Calculated properties

With r²SCAN+D3(BJ), we obtain for monoclinic In4AlSb2P3 (space group Cm, no. 8) a hole mass (harmonic mean over directions) of 0.157 m_e and an energy of mixing from In4AlSb5 and In4AlP5 in the Imm2 structure of 34.36 meV/atom.

Calculations on cubic Sn (space group Pm-3n, no. 223) with rSCAN yield a density of states within about 0.2 eV of the Fermi level of 0.575 states/eV per atom.

Calculations on monoclinic LiSeS7 (space group Cm, no. 8) with r²SCAN+D3(BJ) yield a volume of 21.1 Å³ per atom.

Calculations on Ca2Cu2BiAs (space group P-6m2) with LDA yield a volume of 20.9 Å³ per atom.